Simulation summary

formula  space group  theory  colour CIELAB (L*)  colour CIELAB (a*)  colour CIELAB (b*)  colour CIELAB (C*)
Nb4Ru5Sc  P4/mmm, #123  DFT-r2SCAN  79  -1  -5  5